Simulation summary

At the PET-OMat-S (machine-learned potential) level, RhCu3Ag2 in Amm2 shows a ΔHf of 0.12 eV/atom.
At the GGA-PBEsol level, aluminum antimonide in Pa-3 shows a ΔHf of -0.03 eV/atom. As measured, AlSb (F-43m) has a formation enthalpy of -50.2 kJ/mol.
At the GGA-PBEsol level, SrCoAlO6 in P-31c (remark: doubtful: two programs disagree under PBEsol) shows a ΔHf of -1.67 eV/atom.
At the PET-MAD-S 1.6+D3(BJ) (machine-learned potential) level, C6H2Cl4 in P21/c (remark: doubtful: it relaxed to a cell whose proportions differ from the given one's by over 8%) shows a ΔHf of -0.14 eV/atom.
According to GGA-PBEsol, TlRhSe2 in R-3m has a ΔHf of -0.37 eV/atom.
According to r²SCAN, CuS2O7 in P-1 (remark: doubtful: it includes the strain energy of another functional's geometry) has a ΔHf of -1.26 eV/atom.
According to HSE, ordered Sn0.5Ge2.5N4 in F-43m has a ΔHf of 0.09 eV/atom.
According to r2SCAN+D3(BJ)+SOC, TaNbSe in I4mm (remark: doubtful: it includes the strain energy of another functional's geometry) has a ΔHf of -0.60 eV/atom.
According to r²SCAN, RbYIn2Cl6 in R3 (remark: doubtful: it relaxed to a cell whose proportions differ from the given one's by over 8%) has a ΔHf of -1.88 eV/atom.
According to r²SCAN, Ti2Se3 in R-3m (remark: doubtful: it includes the strain energy of another functional's geometry) has a ΔHf of -1.22 eV/atom.
According to HSE, Cs2GeCl3Br in I4mm (remark: doubtful: it includes the strain energy of another functional's geometry) has a ΔHf of -1.54 eV/atom.
At the GGA-PBEsol level, SrMnNiGa2 in C2 shows a ΔHf of -0.20 eV/atom.